Cu$_2$Pd$_6$B [Fm$\bar{3}$m] by SCAN (remark: doubtful: it includes the strain energy of another functional's geometry) → formation energy per atom -0.17 eV/atom
AgRbBr$_3$ [I4/m] by PBEsol → formation energy per atom -1.03 eV/atom
VSi [P2$_1$3] by r²SCAN → formation energy per atom -0.45 eV/atom
SnH$_3$BrClF [Pnma] by LDA (remark: doubtful: it includes the strain energy of another functional's geometry) → formation energy per atom -0.46 eV/atom
FeHf$_2$Si [Amm2] by r2SCAN+rVV10 (remark: doubtful: it includes the strain energy of another functional's geometry) → formation energy per atom -0.46 eV/atom
AlInTe$_2$ [R$\bar{3}$m] by RPA@r2SCAN → formation energy per atom -0.41 eV/atom
ZnAuRh$_2$Ba$_4$ [P$\bar{6}$m2] by PBEsol → formation energy per atom -0.31 eV/atom
Mo$_3$NbS$_7$Se [P3m1] by LDA (remark: doubtful: it includes the strain energy of another functional's geometry) → formation energy per atom -1.06 eV/atom